Relaxed structures from a DFT study of interstitial C near the interface of SiO2 on the polar faces of 4H-SiC (model 3)

They can include metastable forms and reference structures, such as a clean host or a free molecule. Learned potentials proposed many of the starting structures, and made any amorphous part.

A periodic cell (C92H8O62Si119, charge +2), relaxed in HSE06:
281
Lattice="11.0972 0 0 -0.4268 11.089 0 -0.2774 0.1456 26.3739" pbc="T T T"
C 4.109 4.498 0.613
C 3.266 7.488 0.598
C 8.024 0.793 0.683
C 5.02 1.53 0.711
C 10.12 3.018 0.74
C 7.124 3.769 0.686
C 5.498 9.65 0.689
C 0.031 0.059 0.761
C 1.948 2.187 0.757
C 1.144 5.226 0.756
C 9.286 5.974 0.8
C 6.301 6.714 0.772
C 0.325 8.178 0.802
C 8.503 8.982 0.822
C 2.404 10.417 0.846
Si 3.704 2.756 1.24
Si 9.763 1.269 1.278
Si 6.728 2.032 1.312
Si 0.717 3.502 1.342
Si 8.838 4.248 1.323
Si 5.836 4.985 1.305
Si 2.856 5.745 1.268
Si 5.001 7.946 1.305
Si 4.179 10.889 1.286
Si -0.115 6.461 1.371
Si 8.018 7.209 1.352
Si 2.021 8.663 1.377
Si 10.22 9.451 1.409
Si 7.166 10.187 1.369
Si 1.617 0.549 1.629
C 9.721 1.282 3.208
C 6.718 2.027 3.207
C 3.713 2.766 3.174
C 0.738 3.504 3.24
C 8.845 4.242 3.224
C 5.849 4.984 3.202
C 2.876 5.735 3.186
C 8.007 7.22 3.241
C 5 7.946 3.207
C 7.158 10.167 3.247
C 4.16 10.893 3.207
C -0.106 6.464 3.26
C 2.032 8.67 3.268
C 10.168 9.431 3.292
C 1.606 0.549 3.423
Si 6.292 0.303 3.842
Si 8.43 2.514 3.832
Si 5.427 3.26 3.815
Si 2.45 4.006 3.826
Si 7.566 5.479 3.833
Si 4.575 6.22 3.828
Si 6.714 8.437 3.844
Si 3.337 1.054 3.883
Si 0.302 1.799 3.904
Si 10.555 4.741 3.856
Si 1.602 6.948 3.867
Si 9.717 7.701 3.874
Si 3.735 9.174 3.857
Si 0.761 9.89 3.94
Si 8.871 10.658 3.868
C 6.293 0.301 5.743
C 8.428 2.517 5.741
C 5.434 3.261 5.725
C 2.454 4.005 5.74
C 7.569 5.48 5.739
C 4.579 6.221 5.734
C 6.714 8.433 5.747
C 3.323 1.052 5.777
C 0.312 1.794 5.792
C 10.563 4.745 5.76
C 1.605 6.955 5.769
C 9.712 7.7 5.773
C 3.733 9.179 5.76
C 0.757 9.906 5.818
C 8.862 10.654 5.768
Si 6.714 2.029 6.338
Si 8.855 4.248 6.345
Si 5.858 4.988 6.338
Si 1.605 0.558 6.39
Si 9.705 1.291 6.373
Si 3.734 2.78 6.362
Si 0.748 3.52 6.375
Si 2.881 5.725 6.366
Si -0.102 6.47 6.377
Si 8.001 7.205 6.355
Si 5.006 7.941 6.359
Si 2.035 8.675 6.398
Si 10.14 9.421 6.393
Si 7.148 10.157 6.354
Si 4.164 10.9 6.373
C 6.711 2.027 8.238
C 8.861 4.253 8.244
C 5.857 4.988 8.242
C 1.601 0.56 8.294
C 9.709 1.289 8.265
C 3.727 2.779 8.261
C 0.751 3.521 8.279
C 2.878 5.728 8.271
C -0.096 6.48 8.281
C 8.008 7.208 8.257
C 5.002 7.938 8.26
C 2.03 8.68 8.297
C 10.145 9.428 8.291
C 7.147 10.151 8.251
C 4.156 10.898 8.267
Si 7.997 0.79 8.844
Si 7.148 3.757 8.822
Si 6.296 6.717 8.845
Si 10.988 0.064 8.905
Si 4.996 1.539 8.861
Si 2.028 2.288 8.901
Si 10.137 3.014 8.863
Si 4.147 4.497 8.878
Si 1.176 5.246 8.902
Si 9.298 5.98 8.861
Si 3.298 7.445 8.91
Si 0.326 8.203 8.928
Si 8.441 8.935 8.878
Si 5.437 9.663 8.867
Si 2.451 10.406 8.905
C 7.99 0.783 10.731
C 7.153 3.758 10.714
C 6.308 6.718 10.743
C -0.114 0.073 10.825
C 4.985 1.538 10.764
C 2.024 2.297 10.819
C 10.134 3.006 10.771
C 4.141 4.498 10.8
C 1.171 5.25 10.812
C 9.313 5.983 10.773
C 3.288 7.439 10.829
C 8.459 8.943 10.792
C 5.435 9.654 10.762
C 2.447 10.412 10.81
C 0.331 8.217 10.859
Si 6.708 2.021 11.271
Si 8.867 4.249 11.294
Si 5.867 4.988 11.281
Si 8.028 7.217 11.319
Si 1.601 0.565 11.423
Si 9.669 1.286 11.381
Si 3.73 2.776 11.43
Si 0.733 3.532 11.403
Si 5.006 7.928 11.371
Si 7.144 10.15 11.355
Si 4.161 10.888 11.383
Si 2.861 5.718 11.473
Si -0.081 6.49 11.452
Si 2.044 8.704 11.487
Si 10.154 9.451 11.487
C 6.705 2.009 13.124
C 8.86 4.265 13.237
C 5.879 4.98 13.186
C 5.021 7.883 13.248
C 7.14 10.127 13.231
C 1.598 0.601 13.311
C 9.625 1.289 13.316
C 0.686 3.539 13.288
C 8.048 7.215 13.252
C 4.182 10.883 13.275
C 3.744 2.781 13.415
C 2.859 5.685 13.441
C -0.064 6.505 13.376
C 2.078 8.731 13.432
Si 7.577 5.503 13.5
C 10.163 9.481 13.451
Si 6.31 0.299 13.789
Si 0.248 1.808 13.831
Si 8.34 2.558 13.758
Si 5.503 3.259 13.792
Si 6.717 8.393 13.801
Si 3.341 1.011 13.915
Si 10.536 4.798 13.928
Si 4.61 6.167 13.885
Si 2.358 3.932 14.044
Si 9.739 7.723 13.983
Si 3.85 9.159 13.973
Si 8.779 10.646 13.98
Si 1.65 7.013 14.055
Si 0.811 10.007 14.067
C 6.592 3.229 15.35
O 6.453 0.443 15.399
O 0.043 1.892 15.433
O 6.731 8.218 15.413
O 3.412 0.858 15.533
O 10.231 4.894 15.543
O 4.877 5.888 15.466
H 9.623 7.667 15.456
O 4.258 9.095 15.592
O 8.478 10.659 15.605
C 7.771 3.124 15.726
O 2.023 3.628 15.661
O 1.758 7.191 15.688
O 1.015 10.261 15.702
H 8.555 3.209 16.449
Si 0.977 2.649 16.515
Si 5.588 8.681 16.478
Si 7.136 11.02 16.468
Si 2.395 0.177 16.603
Si 10.547 4.928 17.142
Si 4.744 5.992 17.074
O 1.671 1.452 17.314
Si 1.898 6.771 17.256
O 6.353 9.856 17.278
O 7.938 1.097 17.49
O -0.056 3.425 17.486
O 0.67 5.831 17.548
O 3.211 5.882 17.479
O 5.291 7.461 17.479
O 5.527 4.762 17.732
O 2.73 10.555 17.811
O 9.351 5.552 18.022
O 1.854 7.869 18.425
O 7.071 3.116 18.948
Si 7.617 1.595 18.984
Si 5.771 4.051 19.178
O 10.537 7.673 19.41
Si 2.603 10.546 19.436
Si 9.637 6.316 19.468
O 4.515 3.15 19.63
O 6.527 0.642 19.701
Si 0.932 8.24 19.732
O 9.015 1.545 19.783
O 1.176 9.847 19.828
O 3.851 9.626 19.916
O 8.187 6.745 19.996
O 3.08 0.954 20.053
O 6.05 5.211 20.252
O 10.406 5.201 20.363
O 5.858 7.848 20.506
Si 3.868 2.181 20.773
Si 6.785 6.555 20.769
Si 4.78 8.929 21.048
O 1.367 7.64 21.174
Si 6.287 0.582 21.32
Si 9.072 1.664 21.393
O 5.034 1.524 21.681
O 2.95 3.071 21.744
O 9.439 3.17 21.779
Si 10.362 4.485 21.816
O 5.597 10.14 21.762
O 10.133 0.641 22.026
O 7.613 1.234 21.974
O 2.791 5.711 22.095
O 3.807 8.143 22.052
O 7.113 6.344 22.338
Si 2.469 7.284 22.311
O 0.707 4.137 22.414
Si 2.304 4.261 22.62
O 9.636 5.52 22.795
O 8.751 9.629 23.281
Si 8.245 5.978 23.424
Si 9.503 11.05 23.469
O 2.019 7.602 23.869
O -0.127 11.03 24.137
O 2.701 4.193 24.203
O 8.651 7.266 24.287
Si 8.061 8.731 24.434
O 9.021 0.82 24.481
O 7.742 4.916 24.502
O 6.456 8.627 24.545
O 5.263 4.118 24.626
O 7.141 2.431 24.678
O 3.963 9.108 24.703
O 5.951 11.107 24.686
O 4.071 6.402 24.774
Si 3.905 4.82 25.113
Si 3.169 7.731 25.059
Si 7.586 0.993 25.201
Si 6.745 3.876 25.203
Si 5.383 9.677 25.206
Si 0.821 0.402 25.579
O 1.359 1.972 25.733
O 8.552 9.402 25.814
O 1.741 10.561 25.814
H 4.749 1.658 25.987
H 9.878 3.187 26.017
H 0.813 5.363 26.032
H 9.037 6.14 26.084
H 6.043 6.863 26.052
H 0.047 8.335 26.079

A periodic cell (C92H8O62Si119, charge +1, net moment 1 μB), relaxed in HSE06:
281
Lattice="11.0972 0 0 -0.4268 11.089 0 -0.2774 0.1456 26.3739" pbc="T T T"
C 4.113 4.498 0.612
C 3.269 7.487 0.594
C 8.027 0.792 0.681
C 5.023 1.53 0.709
C 10.124 3.017 0.738
C 7.128 3.768 0.685
C 5.502 9.649 0.687
C 0.034 0.059 0.758
C 1.952 2.186 0.755
C 1.148 5.225 0.753
C 9.29 5.972 0.8
C 6.306 6.713 0.769
C 0.329 8.177 0.799
C 8.507 8.983 0.822
C 2.407 10.416 0.841
Si 3.708 2.755 1.241
Si 9.767 1.268 1.279
Si 6.732 2.031 1.313
Si 0.721 3.501 1.343
Si 8.842 4.247 1.324
Si 5.84 4.984 1.306
Si 2.86 5.744 1.268
Si 5.005 7.944 1.304
Si 4.182 10.888 1.286
Si -0.11 6.46 1.371
Si 8.023 7.209 1.351
Si 2.025 8.662 1.375
Si 10.224 9.45 1.41
Si 7.17 10.186 1.371
Si 1.621 0.548 1.627
C 9.725 1.28 3.205
C 6.722 2.026 3.204
C 3.717 2.765 3.171
C 0.742 3.503 3.237
C 8.849 4.241 3.221
C 5.853 4.984 3.199
C 2.88 5.734 3.183
C 8.011 7.219 3.237
C 5.004 7.945 3.204
C 7.162 10.166 3.245
C 4.164 10.892 3.203
C -0.102 6.463 3.257
C 2.037 8.669 3.264
C 10.173 9.43 3.289
C 1.611 0.548 3.419
Si 6.296 0.302 3.844
Si 8.434 2.513 3.834
Si 5.431 3.259 3.817
Si 2.454 4.005 3.827
Si 7.57 5.478 3.835
Si 4.579 6.219 3.829
Si 6.718 8.436 3.846
Si 3.342 1.053 3.884
Si 0.306 1.797 3.905
Si 10.559 4.74 3.858
Si 1.607 6.947 3.868
Si 9.721 7.699 3.876
Si 3.739 9.173 3.858
Si 0.765 9.889 3.94
Si 8.875 10.657 3.869
C 6.297 0.3 5.74
C 8.433 2.516 5.737
C 5.438 3.26 5.721
C 2.459 4.004 5.736
C 7.573 5.479 5.736
C 4.584 6.219 5.731
C 6.719 8.432 5.743
C 3.328 1.051 5.773
C 0.317 1.792 5.787
C 10.567 4.743 5.756
C 1.609 6.953 5.765
C 9.717 7.698 5.769
C 3.738 9.178 5.757
C 0.761 9.904 5.814
C 8.867 10.653 5.764
Si 6.72 2.027 6.343
Si 8.859 4.246 6.349
Si 5.862 4.986 6.342
Si 1.61 0.557 6.392
Si 9.71 1.29 6.377
Si 3.739 2.778 6.365
Si 0.753 3.518 6.378
Si 2.885 5.723 6.369
Si -0.098 6.468 6.379
Si 8.005 7.204 6.358
Si 5.011 7.94 6.362
Si 2.04 8.673 6.4
Si 10.144 9.419 6.396
Si 7.153 10.155 6.358
Si 4.17 10.899 6.376
C 6.717 2.026 8.233
C 8.866 4.251 8.24
C 5.861 4.986 8.238
C 7.153 10.149 8.248
C 1.606 0.558 8.288
C 9.713 1.287 8.259
C 3.732 2.777 8.257
C 0.755 3.519 8.274
C 2.883 5.726 8.267
C -0.091 6.478 8.276
C 8.012 7.206 8.252
C 5.007 7.936 8.256
C 2.035 8.678 8.293
C 10.148 9.425 8.287
C 4.162 10.897 8.263
Si 7.153 3.755 8.831
Si 10.992 0.061 8.908
Si 8.003 0.79 8.851
Si 5.004 1.539 8.868
Si 2.034 2.286 8.903
Si 10.141 3.011 8.868
Si 4.153 4.495 8.883
Si 1.18 5.243 8.903
Si 9.301 5.978 8.866
Si 6.301 6.714 8.851
Si 3.303 7.443 8.912
Si 0.33 8.201 8.929
Si 8.445 8.931 8.884
Si 5.442 9.661 8.87
Si 2.457 10.406 8.905
C 7.996 0.782 10.728
C 7.157 3.758 10.712
C 6.312 6.714 10.74
C -0.11 0.07 10.815
C 4.995 1.539 10.761
C 2.03 2.294 10.81
C 10.138 3.003 10.764
C 4.145 4.495 10.796
C 1.176 5.248 10.806
C 9.317 5.981 10.765
C 3.294 7.437 10.824
C 8.462 8.936 10.793
C 5.441 9.652 10.757
C 2.454 10.41 10.803
C 0.336 8.214 10.853
Si 6.719 2.023 11.3
Si 8.87 4.246 11.309
Si 5.871 4.984 11.298
Si 8.03 7.206 11.333
Si 1.604 0.563 11.418
Si 9.673 1.284 11.397
Si 3.737 2.773 11.44
Si 0.735 3.527 11.401
Si -0.08 6.487 11.449
Si 5.013 7.926 11.372
Si 7.15 10.151 11.359
Si 4.168 10.891 11.381
Si 2.866 5.714 11.472
Si 2.049 8.703 11.483
Si 10.158 9.45 11.486
C 6.718 2.013 13.131
C 8.87 4.259 13.211
C 5.873 4.977 13.186
C 5.024 7.885 13.244
C 7.144 10.124 13.229
C 1.603 0.596 13.302
C 9.632 1.288 13.303
C 0.691 3.535 13.28
C 8.044 7.196 13.263
C 4.188 10.884 13.265
C 3.748 2.779 13.398
C 2.863 5.684 13.433
C -0.061 6.501 13.368
C 2.082 8.729 13.423
C 10.165 9.475 13.446
Si 7.576 5.468 13.533
Si 6.32 0.317 13.78
Si 0.244 1.801 13.82
Si 6.722 8.391 13.803
Si 3.346 1.017 13.901
Si 8.34 2.561 13.866
Si 5.519 3.245 13.851
Si 10.528 4.788 13.912
Si 4.616 6.165 13.884
Si 2.367 3.923 14.029
Si 1.651 7.01 14.041
Si 9.738 7.716 13.977
Si 3.855 9.165 13.962
Si 8.786 10.659 13.97
Si 0.812 10.005 14.056
O 6.437 0.42 15.396
O 0.066 1.884 15.426
O 6.721 8.221 15.417
O 3.413 0.852 15.52
C 6.4 3.347 15.481
O 10.238 4.886 15.53
O 4.847 5.945 15.477
H 9.637 7.665 15.452
C 7.69 3.102 15.581
O 4.251 9.113 15.583
O 8.48 10.665 15.598
O 2.037 3.631 15.65
O 1.752 7.196 15.676
O 1.016 10.256 15.695
Si 0.995 2.65 16.501
H 8.289 3.323 16.455
Si 5.579 8.703 16.472
Si 7.136 11.034 16.456
Si 2.398 0.175 16.588
Si 10.534 4.908 17.125
Si 4.719 6.026 17.083
Si 1.874 6.772 17.241
O 1.686 1.451 17.308
O 6.359 9.866 17.277
O 7.942 1.094 17.494
O -0.016 3.43 17.489
O 0.624 5.862 17.533
O 3.183 5.885 17.482
O 5.248 7.503 17.49
O 5.51 4.846 17.807
O 2.722 10.549 17.805
O 9.34 5.517 18.029
O 1.836 7.871 18.416
Si 7.608 1.611 18.968
O 7.048 3.126 18.957
Si 5.757 4.068 19.201
O 10.525 7.659 19.422
Si 2.593 10.539 19.426
Si 9.632 6.292 19.46
O 4.498 3.159 19.643
O 6.525 0.651 19.698
Si 0.922 8.232 19.725
O 9 1.57 19.788
O 1.168 9.841 19.83
O 3.84 9.617 19.914
O 8.182 6.719 19.999
O 3.075 0.945 20.055
O 6.052 5.181 20.328
O 10.403 5.189 20.372
O 5.858 7.837 20.503
Si 3.86 2.174 20.772
Si 6.786 6.546 20.782
Si 4.778 8.921 21.037
O 1.367 7.634 21.169
Si 6.282 0.579 21.311
Si 9.057 1.67 21.393
O 5.026 1.516 21.683
O 2.939 3.054 21.756
O 9.426 3.17 21.807
Si 10.356 4.481 21.825
O 5.594 10.135 21.751
O 10.126 0.645 22.02
O 7.605 1.224 21.982
O 3.81 8.131 22.047
O 2.785 5.702 22.095
Si 2.469 7.278 22.303
O 0.701 4.128 22.427
O 7.127 6.382 22.357
Si 2.299 4.252 22.622
O 9.642 5.523 22.807
O 8.759 9.628 23.28
Si 8.254 5.989 23.434
Si 9.504 11.054 23.463
O 2.024 7.598 23.865
O -0.124 11.037 24.131
O 2.702 4.19 24.206
O 8.667 7.27 24.306
Si 8.069 8.734 24.436
O 9.023 0.819 24.48
O 7.739 4.924 24.504
O 6.464 8.628 24.544
O 5.265 4.112 24.626
O 7.15 2.434 24.678
O 3.97 9.104 24.699
O 5.954 11.108 24.685
O 4.076 6.399 24.771
Si 3.908 4.817 25.113
Si 3.173 7.728 25.055
Si 7.589 0.994 25.201
Si 6.748 3.877 25.204
Si 5.389 9.676 25.204
Si 0.823 0.402 25.577
O 1.362 1.972 25.731
O 8.553 9.412 25.814
O 1.743 10.561 25.809
H 4.753 1.658 25.985
H 9.882 3.186 26.015
H 0.817 5.362 26.029
H 6.047 6.861 26.049
H 9.043 6.138 26.085
H 0.05 8.334 26.077

A periodic cell (C92H8O62Si119, charge +1, net moment 1 μB), relaxed in HSE06:
281
Lattice="11.0972 0 0 -0.4268 11.089 0 -0.2774 0.1456 26.3739" pbc="T T T"
C 4.116 4.501 0.613
C 3.271 7.491 0.594
C 8.029 0.796 0.682
C 5.026 1.532 0.71
C 10.126 3.02 0.739
C 7.13 3.773 0.683
C 5.505 9.652 0.688
C 0.036 0.062 0.758
C 1.954 2.189 0.756
C 1.151 5.227 0.754
C 9.292 5.975 0.8
C 6.308 6.717 0.77
C 0.331 8.179 0.8
C 8.509 8.988 0.823
C 2.409 10.419 0.841
Si 3.711 2.758 1.241
Si 9.769 1.271 1.28
Si 6.734 2.035 1.313
Si 0.724 3.504 1.343
Si 8.844 4.25 1.325
Si 5.843 4.988 1.306
Si 2.863 5.747 1.269
Si 5.007 7.947 1.305
Si 4.185 10.891 1.287
Si -0.108 6.463 1.372
Si 8.025 7.212 1.352
Si 2.027 8.665 1.376
Si 10.226 9.453 1.411
Si 7.172 10.19 1.373
Si 1.623 0.551 1.628
C 9.727 1.281 3.206
C 6.725 2.028 3.205
C 3.721 2.767 3.171
C 0.745 3.504 3.237
C 8.851 4.242 3.221
C 5.856 4.985 3.2
C 2.883 5.736 3.184
C 8.013 7.222 3.238
C 5.007 7.946 3.205
C 7.164 10.168 3.247
C 4.167 10.893 3.205
C -0.1 6.465 3.257
C 2.039 8.671 3.265
C 10.175 9.431 3.29
C 1.613 0.549 3.42
Si 6.299 0.304 3.846
Si 8.437 2.514 3.835
Si 5.435 3.261 3.818
Si 2.458 4.006 3.827
Si 7.573 5.48 3.836
Si 4.582 6.221 3.831
Si 6.721 8.438 3.848
Si 3.345 1.054 3.885
Si 0.308 1.798 3.905
Si 10.562 4.741 3.858
Si 1.61 6.948 3.869
Si 9.723 7.701 3.877
Si 3.742 9.174 3.86
Si 0.767 9.889 3.942
Si 8.877 10.658 3.871
C 6.301 0.3 5.744
C 8.436 2.517 5.738
C 5.443 3.261 5.723
C 2.463 4.004 5.735
C 7.577 5.48 5.736
C 4.588 6.22 5.732
C 6.721 8.433 5.747
C 3.332 1.05 5.774
C 0.319 1.791 5.787
C 10.57 4.744 5.755
C 1.613 6.953 5.765
C 9.718 7.698 5.771
C 3.742 9.177 5.76
C 0.762 9.902 5.816
C 8.869 10.652 5.766
Si 6.725 2.028 6.344
Si 5.867 4.988 6.344
Si 1.612 0.554 6.39
Si 9.711 1.288 6.378
Si 3.743 2.778 6.364
Si 0.756 3.519 6.374
Si 8.862 4.248 6.35
Si 2.889 5.724 6.369
Si -0.095 6.469 6.38
Si 8.007 7.204 6.363
Si 5.016 7.939 6.368
Si 2.043 8.672 6.402
Si 10.144 9.418 6.4
Si 7.157 10.154 6.364
Si 4.173 10.898 6.377
C 6.723 2.026 8.236
C 8.87 4.252 8.239
C 5.867 4.987 8.241
C 1.608 0.552 8.286
C 9.715 1.284 8.261
C 3.737 2.776 8.256
C 0.759 3.518 8.266
C 2.887 5.726 8.265
C -0.088 6.478 8.274
C 8.013 7.206 8.255
C 5.013 7.933 8.264
C 2.039 8.677 8.294
C 10.147 9.421 8.291
C 7.157 10.147 8.258
C 4.167 10.894 8.266
Si 7.159 3.758 8.834
Si 10.992 0.057 8.908
Si 8.006 0.788 8.856
Si 5.011 1.536 8.861
Si 2.033 2.281 8.887
Si 10.145 3.01 8.864
Si 4.159 4.498 8.88
Si 1.184 5.243 8.899
Si 9.303 5.982 8.871
Si 6.309 6.711 8.866
Si 3.308 7.441 8.915
Si 0.333 8.2 8.931
Si 8.446 8.924 8.904
Si 5.448 9.657 8.878
Si 2.461 10.402 8.905
C 7.998 0.778 10.745
C 10.143 3.001 10.748
C 7.165 3.759 10.715
C -0.11 0.063 10.815
C 5.003 1.536 10.76
C 2.023 2.283 10.794
C 4.155 4.495 10.792
C 1.181 5.246 10.8
C 9.322 5.987 10.759
C 6.319 6.711 10.761
C 3.3 7.434 10.83
C 8.458 8.92 10.815
C 5.446 9.648 10.768
C 2.46 10.407 10.804
C 0.341 8.218 10.851
Si 6.73 2.03 11.283
Si 8.885 4.258 11.318
Si 5.888 4.988 11.317
Si 1.603 0.552 11.413
Si 9.684 1.288 11.391
Si 3.723 2.768 11.376
Si 0.734 3.524 11.385
Si -0.08 6.489 11.441
Si 8.036 7.181 11.404
Si 5.02 7.919 11.388
Si 7.154 10.139 11.378
Si 4.175 10.884 11.383
Si 2.869 5.711 11.471
Si 2.051 8.698 11.487
Si 10.154 9.442 11.494
C 6.725 2.029 13.166
C 8.904 4.268 13.157
C 5.89 4.971 13.214
C 1.603 0.586 13.296
C 9.637 1.283 13.3
C 0.706 3.525 13.26
C -0.054 6.507 13.346
C 8.041 7.154 13.306
C 5.032 7.876 13.261
C 7.14 10.123 13.253
C 4.196 10.883 13.27
C 3.723 2.761 13.37
C 2.864 5.68 13.435
C 2.088 8.726 13.429
C 10.163 9.47 13.457
Si 5.459 3.254 13.551
Si 6.32 0.317 13.801
Si 0.253 1.8 13.812
Si 8.401 2.601 13.823
Si 6.744 8.366 13.826
Si 3.34 0.994 13.895
Si 10.547 4.788 13.881
Si 7.617 5.392 13.886
Si 4.616 6.154 13.898
Si 2.358 3.931 14.02
Si 1.641 7.005 14.041
Si 9.728 7.701 13.983
Si 3.861 9.157 13.966
Si 8.788 10.658 13.982
Si 0.809 9.996 14.059
O 6.459 0.543 15.404
O 0.08 1.881 15.416
O 6.722 8.233 15.445
O 3.414 0.859 15.515
C 7.927 3.313 15.478
O 10.405 4.926 15.509
O 4.829 5.945 15.498
H 9.684 7.653 15.463
O 2.063 3.612 15.637
C 7.578 4.576 15.613
O 4.254 9.139 15.588
O 8.474 10.696 15.609
O 1.719 7.181 15.68
O 1.023 10.257 15.695
Si 1 2.651 16.494
H 7.232 5.011 16.54
Si 5.58 8.735 16.483
Si 7.139 11.098 16.463
Si 2.4 0.179 16.588
Si 10.555 4.908 17.119
Si 4.697 6.063 17.1
O 1.691 1.454 17.306
Si 1.847 6.788 17.252
O 6.342 9.927 17.263
O 7.94 1.163 17.494
O -0.006 3.426 17.485
O 3.169 5.926 17.507
O 5.245 7.535 17.503
O 0.635 5.85 17.604
O 5.472 4.865 17.821
O 2.724 10.559 17.809
O 9.349 5.529 18.006
O 1.805 7.914 18.401
Si 7.609 1.667 18.972
O 7.031 3.174 18.978
Si 5.728 4.096 19.223
Si 9.629 6.293 19.445
O 10.511 7.67 19.437
Si 2.585 10.55 19.43
O 4.474 3.176 19.65
O 6.532 0.691 19.695
Si 0.908 8.25 19.727
O 8.999 1.619 19.796
O 1.158 9.859 19.84
O 3.834 9.63 19.915
O 8.168 6.705 19.973
O 3.067 0.956 20.06
O 6.012 5.214 20.345
O 10.389 5.188 20.364
O 5.868 7.867 20.5
Si 3.848 2.185 20.779
Si 6.782 6.567 20.78
Si 4.779 8.941 21.035
O 1.373 7.644 21.163
Si 6.282 0.604 21.306
Si 9.055 1.692 21.403
O 5.024 1.535 21.682
O 5.593 10.159 21.742
O 2.928 3.059 21.767
O 9.426 3.186 21.837
Si 10.353 4.499 21.826
O 10.12 0.655 22.018
O 7.602 1.244 21.986
O 3.817 8.144 22.045
O 2.792 5.713 22.094
Si 2.474 7.289 22.299
O 0.7 4.155 22.428
O 7.134 6.408 22.352
Si 2.297 4.268 22.626
O 9.646 5.552 22.802
O 8.762 9.633 23.281
Si 8.255 6.003 23.433
Si 9.505 11.062 23.461
O 2.029 7.607 23.861
O -0.123 11.046 24.129
O 2.7 4.205 24.209
O 8.664 7.277 24.317
Si 8.07 8.743 24.439
O 9.023 0.824 24.48
O 7.738 4.928 24.492
O 6.464 8.637 24.542
O 5.266 4.118 24.626
O 7.151 2.439 24.679
O 3.97 9.112 24.7
O 5.952 11.116 24.687
O 4.08 6.406 24.773
Si 3.91 4.824 25.114
Si 3.175 7.735 25.054
Si 7.59 0.999 25.202
Si 6.75 3.883 25.201
Si 5.389 9.683 25.206
Si 0.825 0.406 25.577
O 1.365 1.976 25.732
O 8.552 9.423 25.815
O 1.744 10.564 25.809
H 4.755 1.66 25.986
H 9.884 3.188 26.016
H 0.82 5.364 26.03
H 6.049 6.864 26.049
H 9.044 6.141 26.085
H 0.052 8.337 26.077
